DFT results

Formula, Symmetry, System, Functional, Remark, Specific surface energy [J m⁻²]
Mo3Ru2Ni (11-20), #187, film thickness 6.8 Å, HISS, doubtful: it includes the strain energy of another functional's geometry, 2.76
Sc6IrAg5 (010), #65, film thickness 7.1 Å, GGA-PBEsol, -, 1.27
SrNi2Si (100), #59, film thickness 7.9 Å, HSE12s, doubtful: it includes the strain energy of another functional's geometry, 1.31
LaIr2SnSb (100), #129, film thickness 8.8 Å, HISS+SOC, doubtful: it includes the strain energy of another functional's geometry, 1.21
MgPd2As (001), #62, film thickness 11.2 Å, GGA-PBEsol, -, 1.09
Ba2CuO3 (100), #71, film thickness 3.8 Å, GGA-PBEsol, -, 0.68
Ba4Mg5Y (110), #123, film thickness 11.6 Å, HSE, doubtful: it includes the strain energy of another functional's geometry, 0.47
TaNb2C2, R-3m, "(11-20) surface, 4.7 Å film", PET-OMat-S (machine-learned potential), -, 2.95
MgZn2O3, Cc, "(010) surface, 4.8 Å film", rigid-ion Morse (force field), -, 1.29
Ni2Cu7 (10-10), #162, film thickness 15.0 Å, DFT-LDA, doubtful: it includes the strain energy of another functional's geometry, 2.36
LaY4Ag, P4/mmm, "(101) surface, 10.4 Å film", GGA-PBEsol, -, 1.13
Fe4Zn3, I4/mmm, "(101) surface, 8.6 Å film", BEEF-vdW, doubtful: it includes the strain energy of another functional's geometry, 1.74
LaYAgCu, P4mm, "(110) surface, 10.0 Å film", GGA-PBEsol, -, 0.95
Zr2Sb (100), #139, film thickness 10.2 Å, GGA-PBEsol, -, 1.69
Sc4GaC2Bi (11-20), #187, film thickness 8.4 Å, r2SCAN+D3(BJ), -, 1.59
BaSiSe3, C2/m, "(001) surface, 21.3 Å film", GGA-PBEsol, -, 0.15
MgGa3 (111), #221, film thickness 7.2 Å, BEEF-vdW, doubtful: it includes the strain energy of another functional's geometry, 0.47
SnSSe, F-43m, "(001) surface, 10.6 Å film", GGA-PBEsol, -, 0.32
MgPt2Al, P4/mmm, "(110) surface, 6.1 Å film", r²SCAN, -, 1.61
Co3Zn (110), #123, film thickness 5.3 Å, PET-OMat-S (machine-learned potential), -, 2.08
Sr3Mg2Al4 (010), #12, film thickness 4.8 Å, SevenNet-0 (machine-learned potential), -, 0.42
Nb3B4 (100), #71, film thickness 6.3 Å, HSE, doubtful: it includes the strain energy of another functional's geometry, 3.53
MgSc4PtCu2 (10-10), #166, film thickness 4.0 Å, GGA-PBEsol, -, 1.44
CeAgAs2, P4/nmm, "(100) surface, 4.0 Å film", DFT-LDA, doubtful: it includes the strain energy of another functional's geometry, 1.28